At the r2SCAN level, CoAl₂Si₂ (C2/m) shows a rms displacement at 298 K (Co, a) of 0.066 Å, a rms displacement at 298 K (Co, b) of 0.066 Å, a rms displacement at 298 K (Co, c) of 0.064 Å, a rms displacement at 298 K (Al, a) of 0.074 Å, a rms displacement at 298 K (Al, b) of 0.083 Å and a rms displacement at 298 K (Al, c) of 0.094 Å.
At the r2SCAN level, CuAu-I ordered InGaAs2 (P-4m2) shows a Frohlich coupling (hole) of 0.14 and a Frohlich coupling (electron) of 0.047.
At the r2SCAN level, Sc₃SbO₇ (C222₁) shows a largest electrons' part of the Pockels coefficient of 0.01 pm/V.
According to r2SCAN, Ce3AlVS7 (P63) (at 300 K) has a median free path (heat carriers) of 32 nm, a median speed (heat carriers) of 2.2 km/s and a median lifetime (heat carriers) of 13 ps.